crystal, symmetry, case, method, remark, result
bixbyite In2O3, #206, "Ga_In–Vac_In, on In bonded to 6 O at 2.19 Å on average and In bonded to 6 O at 2.19 Å on average, magnetization 1 μB per cell at charge 0 and 0 μB per cell at charge -1", DD-r²SCAN, such values missed their lab check, "Franck–Condon shift d_FC in charge state 0, from the geometry of charge state -1 1.49 eV; Huang–Rhys factor in charge state 0, starting from the geometry of charge state -1 42; accepting-mode phonon energy ħΩ for charge state 0, along the 0/-1 configuration coordinate 33 meV; Franck–Condon shift d_FC in charge state -1, from the geometry of charge state 0 1.54 eV; Huang–Rhys factor in charge state -1, starting from the geometry of charge state 0 44; accepting-mode phonon energy ħΩ for charge state -1, along the 0/-1 configuration coordinate 32 meV"
Ge, -, "P_Ge–P_Ge, spin state with total moment 1 μB for defect charge +1 and 0 μB for defect charge 0", r²SCAN, the pair isn't bound at some charges; such values missed their lab check, "Franck–Condon shift d_FC in charge state +1, from the geometry of charge state 0 0.13 eV; Huang–Rhys factor in charge state +1, starting from the geometry of charge state 0 9.1; accepting-mode phonon energy ħΩ for charge state +1, along the +1/0 configuration coordinate 14 meV; Franck–Condon shift d_FC in charge state 0, from the geometry of charge state +1 0.11 eV; Huang–Rhys factor in charge state 0, starting from the geometry of charge state +1 7.7; accepting-mode phonon energy ħΩ for charge state 0, along the +1/0 configuration coordinate 14 meV"
anatase TiO2, #141, "Mn_Ti center, spin state with total moment 4 μB for defect charge -1 and 5 μB for defect charge -2", DD-r²SCAN, a lower electronic state was found; such values missed their lab check, "Franck–Condon shift d_FC in charge state -1, from the geometry of charge state -2 1.45 eV; Huang–Rhys factor in charge state -1, starting from the geometry of charge state -2 26; accepting-mode phonon energy ħΩ for charge state -1, along the -1/-2 configuration coordinate 50 meV; accepting-mode phonon energy ħΩ for charge state -2, along the -1/-2 configuration coordinate 36 meV"
HfZrO4, Pc, "Si on Hf's site next to a vacancy of O, on the O site with 2 Hf + 1 Zr neighbours at a mean 2.11 Å, net spin 1 μB at charge -1 and 0 μB at charge -2", HSE06, it has rearranged away from the named sites; such values missed their lab check, "Franck–Condon shift d_FC in charge state -1, from the geometry of charge state -2 1.01 eV; Huang–Rhys factor in charge state -1, starting from the geometry of charge state -2 38; accepting-mode phonon energy ħΩ for charge state -1, along the -1/-2 configuration coordinate 21 meV; Franck–Condon shift d_FC in charge state -2, from the geometry of charge state -1 0.91 eV; Huang–Rhys factor in charge state -2, starting from the geometry of charge state -1 25; accepting-mode phonon energy ħΩ for charge state -2, along the -1/-2 configuration coordinate 29 meV"